Relaxed structures from a DFT study of the aqueous cleavage of the Ti-O bond of Ti(OH)2F-OTi(OH)3 (a cluster model of TiO2) by HF; 3 further explicit waters

They can include metastable forms and fragments. Learned potentials proposed many of the starting structures.

An intermediate (2 F, 12 H, 9 O and 2 Ti atoms, singlet), relaxed in B3LYP-D4 in a continuum of water:
25
pbc="F F F"
O 0.935 -2.518 -0.576
Ti -0.335 -1.383 0.943
O 1.372 -0.947 1.582
O -1.193 -3.009 1.127
O -0.722 -0.278 -0.435
Ti 0.096 0.833 -1.67
O -0.967 2.445 -0.722
O 1.216 -0.505 -2.319
F 1.045 2.233 -2.462
F -1.195 0.776 -2.958
O -1.784 2.127 1.756
O -1.298 -0.477 2.254
O 1.55 1.246 -0.057
H 0.49 -3.249 -1.031
H 2.105 -1.542 1.358
H -0.952 -3.83 0.673
H -1.649 1.173 1.994
H 1.164 -1.864 -1.291
H 2.014 -0.311 -2.836
H -2.737 2.28 1.838
H -1.286 2.327 0.227
H -1.409 -0.819 3.155
H -0.553 3.321 -0.775
H 2.443 1.466 -0.366
H 1.649 0.503 0.592

An intermediate (2 F, 12 H, 9 O and 2 Ti atoms, singlet), relaxed in B3LYP-D4 in a continuum of water:
25
pbc="F F F"
O 1.547 0.819 -2.702
Ti 0.892 1.259 -1.037
O -0.172 1.905 0.827
O 2.177 0.473 0.098
O -0.268 -0.279 -0.866
Ti -0.903 -1.505 0.215
O -1.358 -0.303 1.62
O 1.055 -1.62 1.222
F -2.611 -1.72 -0.45
F -0.285 -3.082 -0.586
O -0.992 2.102 -1.918
O 1.465 3.013 -1.054
O -1.435 -3.088 1.809
H 2.797 1.041 0.581
H 1.451 -0.082 -3.049
H -0.671 1.132 1.227
H -0.988 -3.939 1.671
H 1.596 -0.844 0.882
H -0.828 2.602 0.68
H -1.584 1.427 -2.288
H -0.861 2.758 -2.621
H -1.396 -0.535 2.559
H 1.129 3.758 -0.535
H 1.548 -2.416 0.971
H -1.304 -2.874 2.747

An intermediate (2 F, 12 H, 9 O and 2 Ti atoms, singlet), relaxed in B3LYP-D4 in a continuum of water:
25
pbc="F F F"
O -0.766 -0.448 -1.592
Ti -0.984 1.192 -0.136
O -0.851 2.606 1.012
O 0.875 1.823 -1.069
O 0.331 0.043 0.958
Ti 0.639 -1.917 1.197
O -1.292 -1.728 2.066
O 0.268 -2.535 -0.301
F 2.494 -1.565 1.163
F 0.833 -3.329 2.389
O -2.366 0.225 0.677
O 3.049 0.314 -0.75
O -1.9 2.009 -1.504
H -0.232 -0.226 -2.371
H 1.68 1.233 -0.971
H 0.819 2.07 -2.004
H 2.891 -0.381 -0.074
H -0.375 -1.285 -1.216
H -1.834 -2.529 2.147
H -1.837 -1.037 1.58
H -3.224 0.122 0.235
H -0.223 3.334 0.879
H 3.295 -0.168 -1.555
H -2.101 1.578 -2.35
H 0.812 0.6 1.59

The products' complex (2 F, 12 H, 9 O and 2 Ti atoms, singlet), relaxed in B3LYP-D4 in a continuum of water:
25
pbc="F F F"
O 2.036 0.109 -0.585
Ti 1.286 2.111 -0.126
O 2.928 2.691 -0.697
O 0.583 3.748 0.237
O 1.165 1.415 1.62
Ti -0.925 -1.909 0.807
O 0.383 -1.917 -0.559
O -2.087 -3.173 -0.88
F -2.663 -1.904 1.48
F -0.558 -3.556 1.533
O -1.729 -0.246 -0.318
O -0.037 1.536 -1.336
O -0.067 -0.871 1.96
H 2.799 -0.172 -0.057
H 3.547 2.132 -1.193
H -0.282 3.98 0.609
H 0.199 -2.215 -1.462
H -3.01 -3.32 -0.615
H 0.897 2.029 2.321
H -2.423 0.264 0.127
H -1.08 0.415 -0.7
H 1.394 -0.668 -0.582
H -0.626 2.227 -1.679
H -2.144 -2.717 -1.735
H 0.414 0.006 1.83

The reactants' complex (2 F, 12 H, 9 O and 2 Ti atoms, singlet), relaxed in B3LYP-D4 in a continuum of water:
25
pbc="F F F"
O 2.752 1.469 -0.694
Ti 1.106 0.72 -0.977
O 0.156 2.471 -0.269
O 0.965 1.146 -2.738
O -0.622 -0.055 -0.772
Ti -1.922 -0.259 0.4
O -2.129 1.593 0.697
O -1.17 -0.556 2.093
F -3.623 -0.583 -0.224
F 0.578 -3.038 -0.304
O 1.81 -1.172 -1.185
O -1.78 -2.42 0.247
O 1.301 0.261 1.24
H 3.29 1.574 0.104
H 0.668 3.045 0.322
H -1.151 -1.464 2.436
H -2.638 1.964 1.435
H 0.179 0.914 -3.26
H -0.728 2.289 0.177
H 2.754 -1.312 -1.013
H 1.265 -2.004 -0.788
H -0.828 -2.716 0.022
H -2.362 -2.818 -0.418
H 1.657 0.984 1.778
H 0.472 -0.036 1.694

The reactants' complex (2 F, 12 H, 9 O and 2 Ti atoms, singlet), relaxed in B3LYP-D4 in a continuum of water:
25
pbc="F F F"
O 2.538 1.589 0.48
Ti 0.977 0.811 -0.117
O -0.236 2.257 -0.162
O -0.455 -0.202 -1.481
O 0.271 0.037 1.281
Ti -1.452 -0.631 1.855
O -2.079 1.363 1.459
O -1.514 -0.708 3.498
F -3.113 -1.125 1.161
F 0.15 -2.655 -0.965
O -0.721 -2.52 1.36
O 1.688 1.412 -2.151
O 2.034 -0.987 -0.621
H 2.949 1.298 1.309
H -0.325 2.839 -0.931
H -1.376 0.043 -1.298
H -2.999 1.496 1.181
H -0.397 -1.194 -1.379
H -1.489 1.836 0.794
H -0.377 -2.635 0.4
H -1.271 -3.29 1.573
H 2.126 2.276 -2.219
H 1.027 1.388 -2.861
H 2.628 -0.933 -1.386
H 1.415 -1.766 -0.78
